rev-vdW-DF2 predicts that Ca2CN2H2 (P-3m1) has a hole mass (harmonic mean over directions) of 1.455 m_e, a shear modulus (Hill average) of 16.19 GPa, a Young's modulus (Hill average) of 44.47 GPa, an elastic constant C11 of 93.63 GPa and an elastic constant C12 of 30.48 GPa. GLLB-SC predicts that CB4Cl6O (R3m) (at 1 GPa) (remark: doubtful) has a hole mass (harmonic mean over directions) of 4.392 m_e. DFT (r2SCAN) predicts that SbPTe2S4 (P1) (in the AsPTe2S4 lattice) has a hole mass (harmonic mean over directions) of 0.620 m_e. DFT (PBEsol) predicts that Sr2CaNAs (Imma) (remark: doubtful: the gap is so narrow that the bands may be inverted) has a hole mass (harmonic mean over directions) of 0.179 m_e. DFT (r2SCAN) predicts that α-NiMoO4 (+2.4% (001) biaxial strain, out-of-plane dimension fixed) (remark: doubtful) has a hole mass (harmonic mean over directions) of 4.316 m_e. rVV10 predicts that C10H10Br2N2Pd (C2/m) (-2% (100) biaxial strain) (remark: doubtful) has a hole mass (harmonic mean over directions) of 3.003 m_e. DFT (PBEsol) predicts that Ag3TaSSe3 (R3m) (+2% (11-20) biaxial strain, out-of-plane dimension fixed) has a hole mass (harmonic mean over directions) of 0.655 m_e, an energy relative to the unstrained cell of 3.930 meV/atom and a mean in-plane stress, positive in tension of 1.135 GPa. rev-vdW-DF2 predicts that Hf2SnS2Se4 (P3m1) (P = 1 GPa) (remark: doubtful: the gap is so narrow that the bands may be inverted) has a hole mass (harmonic mean over directions) of 0.266 m_e. MS1 gives Al2GeSe (I-42d) a hole mass (harmonic mean over directions) of 0.570 m_e. HLE16 predicts that AgCuAlInSe4 (I-4) has a hole mass (harmonic mean over directions) of 0.501 m_e. r²SCAN+D3(BJ) predicts that C6H12N2S4 (P-1) (P = 1 GPa) (remark: doubtful) has a hole mass (harmonic mean over directions) of 1.937 m_e. DFT (PBEsol) predicts that LiHfIrSi (F-43m) has a hole mass (harmonic mean over directions) of 0.660 m_e, a shear modulus (Hill average) of 85.10 GPa, a Young's modulus (Hill average) of 220.5 GPa, an elastic constant C11 of 253.4 GPa and an elastic constant C12 of 142.6 GPa. AM05 predicts that CaSF (C2/m) (remark: doubtful) has a hole mass (harmonic mean over directions) of 3.744 m_e. DFT (LDA) gives MgCdSn2O4 (Pmm2) (remark: doubtful) a hole mass (harmonic mean over directions) of 0.815 m_e. DFT (PBEsol) predicts that Fr3YLu2S6 (C2/m) (P = 4 GPa) has a hole mass (harmonic mean over directions) of 0.466 m_e. r²SCAN-L gives Cd2As2O7 (P-1) a hole mass (harmonic mean over directions) of 2.095 m_e and a median energy of the optical transitions of 8.684 eV. DFT (r2SCAN) gives KCO2H (Cmcm) (-1% (100) biaxial strain) (remark: doubtful) a hole mass (harmonic mean over directions) of 2.809 m_e. optB88-vdW predicts that Ge2H4O2SSe (Pc) (P = 4 GPa) has a hole mass (harmonic mean over directions) of 1.062 m_e. DFT (r2SCAN) gives Mg2ScBiO6 (R3) (remark: doubtful) a hole mass (harmonic mean over directions) of 2.238 m_e. DFT (r2SCAN) predicts that SrCa2As2 (P-3m1) has a hole mass (harmonic mean over directions) of 0.613 m_e, a shear modulus (Hill average) of 23.24 GPa, a Young's modulus (Hill average) of 58.43 GPa, an elastic constant C11 of 74.17 GPa and an elastic constant C12 of 32.23 GPa. TASK predicts that CH3GeNO (Pnma) has a hole mass (harmonic mean over directions) of 3.477 m_e. DFT (r2SCAN) gives Cu2O (Pn-3m) ([110]–[001] shear strain: +2.25%) a hole mass (harmonic mean over directions) of 0.419 m_e, an energy relative to the unstrained cell of 0.134 meV/atom and a shear stress of 0.149 GPa. As measured, unstrained Cu2O (Pn-3m) has a hole mass of 0.7 m_e. r²SCAN+D3(BJ) gives C6H14Fe2N4O4Te2 (P-1) a hole mass (harmonic mean over directions) of 1.732 m_e. DFT (PBEsol) predicts that Cd3Zn2STe4 (Cm) (at 3 GPa) has a hole mass (harmonic mean over directions) of 0.188 m_e. DFT (r2SCAN) gives Cu2ZnGeS2Se2 (P1) a hole mass (harmonic mean over directions) of 0.309 m_e. DFT (r2SCAN) predicts that SnGeSi6 (I-4) (+2.4% (100) biaxial strain, out-of-plane dimension fixed) has a hole mass (harmonic mean over directions) of 0.168 m_e, an energy relative to the unstrained cell of 14.85 meV/atom and a mean in-plane stress, positive in tension of 4.324 GPa. r²SCAN+D4 gives SbCl5 (P63/mmc) (P = 0.5 GPa) (remark: doubtful) a hole mass (harmonic mean over directions) of 3.598 m_e. DFT (PBEsol) gives MgSiO3 (P21/c) (+2% (100) biaxial strain) (remark: doubtful) a hole mass (harmonic mean over directions) of 6.040 m_e. r²SCAN+D3(BJ) predicts that delafossite CuScO2 (R-3m) (remark: doubtful) has a hole mass (harmonic mean over directions) of 0.952 m_e. DFT (r2SCAN) gives Ti2Pt2InSb (I-42d) (-1.2% (001) biaxial strain) a hole mass (harmonic mean over directions) of 0.777 m_e, an energy relative to the unstrained cell of 3.747 meV/atom and a mean in-plane stress, positive in tension of -2.448 GPa. DFT (LDA) predicts that WSSe (P-6m2) (+0.5% biaxial strain in the (0001) plane) has a hole mass (harmonic mean over directions) of 0.727 m_e. N12-SX predicts that CsRbCaFeH6 (P3m1) (remark: doubtful) has a hole mass (harmonic mean over directions) of 9.201 m_e.